In4GeSb2Te (#121) by DFT (r2SCAN) → density ρ 5.51 g cm⁻³, energy above the lowest-energy combination of other phases -1 meV atom⁻¹, atomization energy per atom 2.85 eV atom⁻¹
BiScTe3 (#160) by optB88-vdW → density ρ 6.46 g cm⁻³, energy above the lowest-energy combination of other phases 23 meV atom⁻¹